Simulation summary

Calculations on bromine trapped by the nitrogen vacancy in Ta2N in P-31m (energetically preferred site on the N sublattice) with r2SCAN+rVV10 on rescaled r2SCAN geometries (remark: not checked against measurements; the lowest interstitial has a host atom off its site, which may take a high barrier to reach; in the undisturbed crystal it would dissolve less, bind to vacancies more strongly and perhaps move faster; the small cell strains the interstitial, raising its energy) yield a log10 of the vacancies per host atom needed to trap half of the Br (100 °C) of -31.0, a log10 of the vacancies per host atom needed to trap half of the Br (400 °C) of -17.1 and a log10 of the vacancies per host atom needed to trap half of the Br (800 °C) of -10.6.

Calculations on Br trapped at a vacancy of Ti in Ti5Si3 in P63/mcm (the lowest of the inequivalent Ti sites) with RPBE on rescaled r2SCAN geometries (remark: not checked against measurements; includes the vacancy's move to another kind of site) yield a log10 of the vacancies per host atom needed to trap half of the Br (100 °C) of -7.1, a log10 of the vacancies per host atom needed to trap half of the Br (400 °C) of -4.6 and a log10 of the vacancies per host atom needed to trap half of the Br (800 °C) of -3.5.